Computed values

1. reaction Ti(N(CH3)2)3Cp(g) + SiH4(g) → TiSi(s) + 3 CH3NCH2(g) + 5/2 C2H4(g) + H2(g): ωB97M-V with measured sublimation enthalpies and rev-vdW-DF2's formation energy of the solid (remark: this method missed its lab check) reaction enthalpy at 298 K 3.04 eV
2. cubic In2O3 (Ia-3) doped with 1.9×10²¹ cm⁻³ Ce (6.25% of the In sites), periodic array of neutral dopants, site beside 6 O, at the undoped r2SCAN lattice, site symmetry 2, no spin-orbit coupling: HSE06 on r2SCAN geometries (remark: not checked against measurements; another form is close in energy, and other methods may prefer it; dopant states pin the Fermi level, so the carrier count is an estimate) energy of the lowest minority-spin VBM-derived level relative to the undoped VBM -0.134 eV, minority-spin spectral weight of the lowest level of the split valence band edge 8 %, energy shift on doping of the second-lowest component of the split valence band maximum in the minority-spin channel -0.018 eV, spectral weight of the second-lowest VBM-derived level (minority spin) 84 %
3. reaction Rh(acac)3* → Rh(acac)2* + acac* on Rh(211) precovered with 1.1 acac per nm², 1.78 nm² cell, acac: acetylacetonate: RPBE//rev-vdW-DF2 (remark: DFT didn't follow the whole path; the clean surface's value is doubtful) ΔEa,app (covered − clean), with gas-phase reference states 0.67 eV
4. GaInO4Zn in P2/m, vacancy-Al pair (Va_Ga–Al_Zn), with its cations ordered, net spin 1 μB at charge +1 and 0 μB at charge 0: DD-r2SCAN (remark: one charge is never the lowest (negative U); such values missed their lab check) PL FWHM (0 K, hole capture, initial charge 0) 0.49 eV